Simulation summary

With LDA, we obtain for silicon diselenide (SiSe2) in P-4m2 (remark: doubtful: differences from other cells or methods may come from unequal k-meshes, smearings or other settings) a mean electron effective mass of 0.20 m_e. With HSEsol, we obtain for a (110)-cut slab of Ti4AgZn (with a thickness of about 8 Å) a density of states within about 0.2 eV of the Fermi level of 0.828 states/eV per atom.